DFT results

Formula	Symmetry	Theory	Result
P1 Sr2	I4₁/amd, #141	r²SCAN+SOC	density of states within about 0.2 eV of the Fermi level 0.779 states/eV per atom
TaCu	P4/nmm	hybrid DFT (HSE06)	density of states within about 0.2 eV of the Fermi level 0.704 states/eV per atom; mean Fermi velocity 4.208 10⁵ m/s
Al1 Co4 Ge1 In2	Pmmm, #47	r²SCAN+rVV10	density of states within about 0.2 eV of the Fermi level 0.404 states/eV per atom; spin polarisation near the Fermi level 4.10 %; largest spin moment on one atom 0.884 μB
GeSi3C3Sn	R3m	DFT (r2SCAN)	density of states within about 0.2 eV of the Fermi level 0.114 states/eV per atom